| Formula | Symmetry | System | Method | Remark | Result | lab value |
|---|---|---|---|---|---|---|
| tetragonal MgN5Ti4 | I4/m | - | DFT-r2SCAN | - | volume 9.5 Å³/atom | - |
| cubic Sc2Se4Zn | Fd-3m | - | Boltzmann equation in r2SCAN | - | share of the lattice thermal conductivity that is tunnelling between modes at 300 K by the Boltzmann equation in r2SCAN 3.75 %; ratio of the best direction's lattice thermal conductivity to the worst's at 300 K by the Boltzmann equation in r2SCAN 1.00; lattice thermal conductivity in its worst direction at 300 K by the Boltzmann equation in r2SCAN 6.62 W/(m K); mean width of the phonons, as a share of their frequency, at 300 K by the Boltzmann equation in r2SCAN 1.39 %; mean lattice thermal conductivity in r2SCAN at 300 K 6.62 W/(m K) | - |
| monoclinic AgCl4Li | C2/c | (110) facet | r2SCAN+rVV10 | - | surface energy 0.23 J/m2 | - |
| orthorhombic Cd3MnTe4 | Pmm2 | - | DFT-r2SCAN | - | free path beyond which half of the heat is carried at 300 K by the Boltzmann equation in r2SCAN 210.9 nm; share of the heat-carrying phonons' scattering that is by four-phonon collisions at 300 K by the Boltzmann equation in r2SCAN 27.3 %; share of the lattice thermal conductivity in r2SCAN at 300 K that is left in grains of 50 nm 33.2 % | - |
| rhombohedral O3TiV | R3c | - | DFT-r2SCAN | - | net magnetic moment 0.00 μB/atom | - |
| HfTe4 | P4/mcc | - | Boltzmann equation in r2SCAN | without scattering by electrons; metallic, and in good metals electrons carry most of the heat; the lattice part leaves out scattering by electrons, so may be too high | electronic thermal conductivity by Wiedemann Franz at 300 K (r2SCAN) 9.30 W/(m K); ratio of the best direction's lattice thermal conductivity to the worst's at 300 K by the Boltzmann equation in r2SCAN 1.63; lattice thermal conductivity in its worst direction at 300 K by the Boltzmann equation in r2SCAN 2.45 W/(m K); mean lattice thermal conductivity at 300 K by the Boltzmann equation in r2SCAN 2.97 W/(m K); mean lattice thermal conductivity in r2SCAN at 300 K in grains of 20 nm 1.13 W/(m K) | - |
| monoclinic Ge2N6Sr5 | C2/c | - | DFT-r2SCAN | - | density 4.87 g/cm³; energy above competing phases -21 meV/atom; cohesive energy 4.29 eV/atom | - |
| orthorhombic CaSnSr | Pnma | temperature: 300, bands: hse06, carriers: electrons, doping: 19 | phonons at Γ and the response to a field (r2SCAN) | - | static permittivity, as AMSET was given it 23.0; polar phonon's effective energy 17 meV | - |
| CuAu-ordered In0.5Al0.5As | - | - | DFT-HSE06 | - | volume 25.5 Å³/atom | - |
| monoclinic BiSb3Se6 | P2_1/m | - | r2SCAN+rVV10 | - | formation energy -0.30 eV/atom | - |
| CaO (calcium oxide) | - | - | DFT-HSE06 | - | calculated least direct gap 5.73 eV; density 3.37 g/cm³; energy above competing phases -919 meV/atom | smallest direct gap 6.88 eV (NaCl structure, 2 K, at X), density 3.35 g/cm³ (halite, calculated from molar volume) |
| orthorhombic AsC4Ti6 | Cmcm | - | DFT-r2SCAN | - | volume 11.9 Å³/atom | - |
| trigonal LiO6TaTe | P-31c | - | DD-RSH-CAM with spin-orbit coupling | - | calculated band gap 5.19 eV | - |
| tetragonal LiO2RbZn | I-4m2 | - | DD-r2SCANH with spin-orbit coupling | - | calculated band gap 5.62 eV | - |
| orthorhombic AgBaTe3Y | Cmcm | - | Boltzmann equation in r2SCAN+rVV10 | - | share of the lattice thermal conductivity that is tunnelling between modes at 300 K by the Boltzmann equation in r2SCAN 8.51 %; ratio of the best direction's lattice thermal conductivity to the worst's at 300 K by the Boltzmann equation in r2SCAN 2.04; lattice thermal conductivity in its worst direction at 300 K by the Boltzmann equation in r2SCAN 0.97 W/(m K); mean width of the phonons, as a share of their frequency, at 300 K by the Boltzmann equation in r2SCAN 2.33 %; mean lattice thermal conductivity at 300 K by the Boltzmann equation in r2SCAN 1.41 W/(m K) | - |
| GeBrF | Pnma | - | DFT-HSE06 | - | calculated band gap 3.95 eV | - |